DFT-r2SCAN run on Rb2SrCd2S4 (C2/m), +2% biaxial strain in the (001) plane, other dimensions held finished: theoretical energy band gap = 2.10 eV
DFT-r2SCAN run on Mo2BSi (P6_3/mmc) finished: theoretical energy band gap = 0.00 eV
DFT-HSE06 run on Mg2Hg2SSeTe2 (Cmm2) finished: theoretical energy band gap = 1.23 eV
B1WC run on ZnIn2Te2Se2 (C2) finished: theoretical energy band gap = 1.46 eV